Simulation summary

In2CrAlO6 [R3], F substituting for O (site 2 of 2), 8.33% F by HISS => calculated energy separation between the highest filled and lowest empty states 2.438 eV, net μ_spin per cell 7 Bohr magnetons, maximum local spin moment 3.310 Bohr magnetons
CdPb2SeTe2 [C2/m] by TPSS => electron band mass 0.22 m_0